intermediate in the aqueous oxidation of the Si-H bond of SiH2(GeH3)-H (a cluster model of SiGe) by H2O2 with NH3, 3 further explicit waters, etchant at 1 mol/L, its parts already together, multistep oxidation; at this point: adduct; B3LYP-D4/C-PCM; interatomic distance r(Si-H) for the bond to the departing group: 1.492 Å; interatomic distance between Si and O in the new bond: 2.000 Å; angle θ between the newly formed bond and the bond to the leaving group (LG): 88 degrees
gallium(III) nitride, Sc_Ga-N_i associate, charge +1, spin 1, about Cs symmetry, nucleus: Ga with 4 N at 1.92 to 1.96 Å, 4.51 Å from the atom with the most spin, mean of 2 alike; r2SCAN on HSE06 geometries (remark: the isotropic part lacks core polarization; in a test radical the isotropic part was over 25% off the all-electron value); ⁶⁹Ga isotropic hyperfine coupling: 7.49 MHz; b(⁶⁹Ga) (axial hf term, A∥ = a + 2b): 1.09 MHz
a-GaZnO (Ga:Zn = 2:1), O atom (bonded to 1 Ga and 3 Zn; to 2 Ga and 3 Zn without the defect; 2.43 Å from the defect) at an O vacancy holding two H (charge 0; as two H on metals; the missing O was bonded to 2 Ga and 2 Zn; nearest metals Zn at 1.7 Å, Ga at 2.0 Å, Ga at 2.2 Å, Zn at 2.4 Å and Zn at 3.5 Å); HSE06 on r2SCAN geometries (remark: such values missed their lab check; a learned potential made the glass); C_Q(¹⁷O): -2.57 MHz
zinc-blende boron nitride, H_i center, total magnetic moment 1 μB for q = 0 and 0 μB for q = -1, metastable configuration at q = -1; DFT (r2SCAN) (remark: this method missed its lab check); E(-1/0) - E_VBM: 4.65 eV; E_CBM - E(-1/0): 0.35 eV
amorphous GeSe2, one Kr atom; rev-vdW-DF2 on r2SCAN+rVV10 geometries (remark: not checked against measurements; a learned potential made the glass; in some cells one of the path's saddles is unconfirmed, so the barrier may be too low); median percolation barrier for permeation through 5 glass cells, each measured from the free gas: 0.92 eV
polar orthorhombic hafnia [Pca21], C_O-Y_Hf associate, charge +1, at a 3-fold site of O, C1 symmetry, local vibrational mode: the only one; HSE06 at r2SCAN's lattice (remark: its lab check passed, but had no case like this); harm. freq.: 976 1/cm
clean wz-ZnO(10-10) surface, ordered monolayer of the carboxylic acid C5H10O2 (R-COOH → RCOO* + H*, R = butyl, H* on a surface anion), surface density 2.98 molecules per nm², 1 in each cell; rev-vdW-DF2 (remark: this kind of calculation missed its lab check); height of the monolayer's topmost atom above that of the uncoated surface, excluding hydrogen atoms: 4.9 Å
InN (10-10) surface, otherwise clean, reaction Al(CH3)2* → AlCH3* + CH3* (decomposition of an adsorbed fragment; the group's CH3 moves to a surface In atom that is three or more bonds from its site, and its Al atom bonds to a surface N atom that is two bonds from its site) at two bonded surface atoms (In-H and N-Al(CH3)2), 1.61 nm² simulation cell; rev-vdW-DF2//r2SCAN+rVV10 (remark: r2SCAN+rVV10 missed its lab check on barriers); E_a from an intermediate: 0.14 eV; backward reaction barrier: 0.48 eV
regular Ge-Ge bond with added H and F near the interface of GeO2 on Ge(001), 1.1 Å on the germanium side of interface no. 1; hybrid DFT (HSE06) (remark: one site in one model; not checked against measurements); binding energy of H and F relative to the free atoms (positive = bound), charge 0 in initial and final configurations: 5.77 eV; binding energy (positive if bound) relative to a free H atom and a free F atom (Fermi level at the VBM of Ge): 5.77 eV; binding energy (positive if bound) relative to a free H atom and a free F atom (Fermi level at mid-gap of Ge): 5.77 eV; binding energy (positive if bound) relative to a free H atom and a free F atom (Fermi level at the CBM of Ge): 5.77 eV
decomposition of surface-bound Ir(CH2CHCH2)3 to surface-bound Ir(CH2CHCH2)2(CH2CCH2) and H on Ir(111) with 3.1 coadsorbed CH2CHCH2 per nm², periodic surface cell of 1.61 square nanometres; harmonic transition-state theory on RPBE//rev-vdW-DF2 (remark: may be too fast, as any rise to the separated fragments isn't counted; the reactant is unbound in this method, so this means little); log₁₀ of the forward rate constant k_f (s⁻¹) at 200 °C: 5.5; log₁₀ of the forward rate constant k_f (s⁻¹) at 300 °C: 7.0; log₁₀ of the forward rate constant k_f (s⁻¹) at 400 °C: 8.0
β-silicon nitride [P63/m], B_Si-Hf_Si associate, charge 0, spin 1/2, about Cs symmetry, nucleus: Si with 4 N at 1.69 to 1.76 Å, 1.76 Å from the atom with the most spin; PBEsol on HSE06 geometries (remark: the isotropic part lacks core polarization); ²⁹Si isotropic hf coupling (A_xx + A_yy + A_zz)/3: 15.4 MHz; ²⁹Si anisotropic HFCC A_aniso (A∥ = A_iso + 2A_aniso): 0.45 MHz
amorphous oxide with a metal composition of In:Ga:Zn = 3:2:1, O atom (bonded to 4 In at 2.10 to 2.32 Å), non-defective cell, melt-quench realization 6; r2SCAN with semicore states (remark: such values missed their lab check; a learned potential made the glass); C_Q(¹⁷O): 1.36 MHz